Simulation summary

compound; space group; system; method; remark; strain-induced change in total energy [meV atom⁻¹]; applied uniaxial stress (σ > 0 for tension) [GPa]
ordered NiGe₀.₅Si₀.₅; Pmm2, No. 25; ε_[100] = +3%, uniaxial; MACE-MPA-0 (machine-learned potential); doubtful; 1.592; 1.404